[r²SCAN] Zn_Hf defect near the interface between amorphous HfO2 and the amorphous InGaZn4O7 beneath it, interface 2, depth 1.0 Å into a-HfO2, 7 oxygen neighbors (remark: one site in one model; involves a charge at which the stack's own anions bond to each other; not converged with the cell's size; the same calculation in HSE06 missed its lab check): ε(0/-2) − E_VBM, a-InGaZn4O7 = 0.86 eV